crystal; symmetry; system; method; remark; result; lab value
Ca4SnSe4S; C2/m; (001) surface; r²SCAN; -; E_vac − E_VBM 4.95 eV; -
LaB3O6; C2/c; -; HSE; -; calculated energy band gap 7.41 eV; -
Au10Cu2Pd3; Cm; -; r²SCAN; -; calculated energy band gap 0.00 eV; -
(10-1)-oriented InYPb2Ca2Te6 surface; C2/m; -; r²SCAN; -; surface energy γ 0.28 J m⁻²; -
SnSe; R3m; -; r2SCAN+rVV10; -; formation energy -0.44 eV atom⁻¹; SnSe (Pnma): formation enthalpy = -88.6 kJ/mol
K5As4; P2_1; -; r2SCAN+rVV10; -; "mass per unit volume 2.57 g/cm³; formation energy ΔEcp relative to the most competing phases 74 meV per atom; E_coh 2.38 eV atom⁻¹; density of states at the Fermi energy 0.11 per eV per atom"; -
AlPt5Ta; P4/mmm; -; r²SCAN; -; "mass per unit volume 17.76 g/cm³; formation energy ΔEcp relative to the most competing phases 2 meV per atom; E_coh 6.51 eV atom⁻¹; density of states at the Fermi energy 0.20 per eV per atom"; -
Zr9Sc4S24; P-3m1; -; r2SCAN+rVV10; -; K0 53 GPa; -
MnN (manganese mononitride); P6_3/mmc; -; r²SCAN; -; "mass per unit volume 5.33 g/cm³; formation energy ΔEcp relative to the most competing phases 11 meV per atom; E_coh 4.58 eV atom⁻¹; density of states at the Fermi energy 0.26 per eV per atom"; -
Ti15InTl2O12Te6; P4/mmm; -; r²SCAN; -; "mass per unit volume 5.89 g/cm³; formation energy ΔEcp relative to the most competing phases 68 meV per atom; E_coh 5.49 eV atom⁻¹; density of states at the Fermi energy 0.49 per eV per atom"; -
GaBeAsTe; P222_1; -; r2SCAN+rVV10; -; static permittivity εs in the screened Coulomb potential of a point charge 10.9; -
Zr3Sc4CsN8; R-3m; -; r²SCAN; -; atomic volume 13.0 Å³/atom; -
TaCu2AgTe2S2; Cmm2; -; DD-r2SCANH with spin-orbit coupling; -; calculated energy band gap 2.10 eV; -
YAl3Te6; P2/m; (100) surface; r2SCAN+rVV10; may be polar; surface energy γ 0.46 J m⁻²; -
Cr2SbO6; P42/mnm; (110) surface; r²SCAN; -; work function Φ 6.35 eV; -
MoBi6O9Cl6; C2/m; -; G₀W₀@r2SCAN; -; calculated G0W0 band gap 3.90 eV; -
RuHfTe4; Pnma; -; r2SCAN+rVV10; -; magnetic moment per atom 0.00 μ_B/atom; -
Sr2Nb2O7 (strontium pyroniobate); Fd-3m; -; r²SCAN; -; "modulus of rigidity (G) 98 GPa; Young's modulus E 243 GPa"; -
(331)-oriented ZnPd2Si surface; Fm-3m; -; r²SCAN; -; work function Φ 4.81 eV; -
(01-15)-oriented MnMgO3 surface; R3c; -; r²SCAN; may be polar; surface energy γ 1.75 J m⁻²; -
ordered CuAl5Te0.2S7.8; P1; -; HSE; -; "calculated smallest direct band-gap energy Eg,dir 2.43 eV; calculated electronic band gap Eg with SOC included 2.37 eV"; -
(100)-oriented cubic perovskite NbSrO3 surface; -; -; r2SCAN+rVV10; -; work function Φ 2.45 eV; -
(20-1)-oriented Cu2Te3 surface; C2/m; -; r2SCAN+rVV10; -; surface energy γ 0.37 J m⁻²; -
Fe5Te4; P4mm; -; r²SCAN; -; formation energy -0.09 eV atom⁻¹; -